Calculated properties

BEEF-vdW on rescaled rev-vdW-DF2 geometries predicts that subsurface C interstitial in Ni-terminated δ-Ni$_2$Si(100) (cell convention b < a < c, C, 1.9 nm⁻², most stable site with depth d ≤ 2.15 Å) (remark: the same calculation in rev-vdW-DF2 missed its lab check on pure metals) has an energy referenced to carbon adsorbed on the surface of 0.48 eV.